Nb-Pt-Cu-Ni compound NbPtCu$_3$Ni (space group R3m, No. 160) / SevenNet-0 (machine-learned potential) / formation energy -0.20 eV atom⁻¹
VSn$_2$O$_6$ (vanadium tin oxide) (space group C2/m, No. 12) / DFT-HSE06 / formation energy -1.90 eV atom⁻¹
La-Ag-Au compound La$_6$AgAu$_3$ (space group Amm2, No. 38) / r2SCAN+D3(BJ)-ATM / formation energy -0.55 eV atom⁻¹
Ba2Y4Se3S3 (space group C2/m) / DFT-r2SCAN / formation energy -2.21 eV atom⁻¹
Co-Zn-Sn compound Co$_2$ZnSn$_4$ (space group R$\bar{3}$m, No. 166) / MACE-MPA-0 (machine-learned potential) / formation energy -0.08 eV atom⁻¹
chalcopyrite BeGeAs$_2$ / DFT-PBEsol / formation energy -0.16 eV atom⁻¹
Sc2Zn2Sn (space group P4/mbm) / r2SCAN+SOC (remark: doubtful: it includes the strain energy of another functional's geometry) / formation energy -0.51 eV atom⁻¹
Cs$_2$NaTiBr$_6$ (cesium sodium titanium bromide) (space group Fm$\bar{3}$m, No. 225) / DFT (LDA) (remark: doubtful: it includes the strain energy of another functional's geometry) / formation energy -1.98 eV atom⁻¹
TaMo3Se2S4Te2 (space group Cm) / DFT (LDA) (remark: doubtful: it includes the strain energy of another functional's geometry) / formation energy -0.81 eV atom⁻¹
Pd6Te5S (space group R32) / DFT (LDA) (remark: doubtful: it includes the strain energy of another functional's geometry) / formation energy -0.33 eV atom⁻¹
ordered Rb$_{1.5}$KLi$_{0.5}$Bi (space group R$\bar{3}$m, No. 166) / TPSS / formation energy -0.41 eV atom⁻¹
La$_2$Al$_2$Pb$_3$Ge (lanthanum aluminum lead germanide) (space group P3m1, No. 156) / DFT-PBEsol / formation energy -0.25 eV atom⁻¹
Mg-Zr-Pd-Ag compound MgZrPdAg (space group F$\bar{4}$3m, No. 216) / DFT (LDA) (remark: doubtful: it includes the strain energy of another functional's geometry) / formation energy -0.42 eV atom⁻¹
Na2AgAuPb2Se4 (space group P-1) / SevenNet-l3i5 (machine-learned potential) / formation energy -0.57 eV atom⁻¹
HfSSe (space group Cm, No. 8), two-dimensional (2D) nanosheet, 1 monolayer / r2SCAN+rVV10+SOC (remark: doubtful: it includes the strain energy of another functional's geometry) / formation energy -1.64 eV atom⁻¹
Sc-Rh-Co-Pd compound Sc$_4$Rh$_2$CoPd (space group R$\bar{3}$m, No. 166) / DFT-r2SCAN / formation energy -0.82 eV atom⁻¹